Calculated properties

Formula; Case; Functional; Remark; Hafnium 4f7/2 core-electron binding energy shift (ΔCEBE) from the same level in the substrate [eV]; ΔBE_initial(Hf 4f7/2) vs. substrate peak [eV]; Final-state term of ΔEB(Hf 4f7/2) relative to the substrate peak [eV]
fluorinated (1̄11) face of monoclinic-phase HfO₂ carrying 18.3 fluorine atoms per square nanometer; "surface Hf atom (bonded to 4 F and 4 O; 2.2 Å below the adsorbate-free surface's top heavy atom; one of 2 alike) beside reacted SF4 (split into F3S (with no bond to the surface) and F (on Hf)), at a coverage of 0.76/nm²"; r2SCAN ΔSCF on r2SCAN+rVV10 geometries; "its lab check passed, but had no case like this; the surface is metastable, as it has a lower form; other products may be lower; less sure for a transition metal in a compound"; 0.98; 0.62; 0.36